DFT results

[r²SCAN+rVV10] ordered AlSb0.5As0.5 (space group P-4m2), tungsten on the aluminum site (W_Al), an ordered alloy: net atomic charge of W from Bader analysis, defect charge state +1 = 0.79 e, net atomic charge of W from Bader analysis, defect charge state 0 = 0.69 e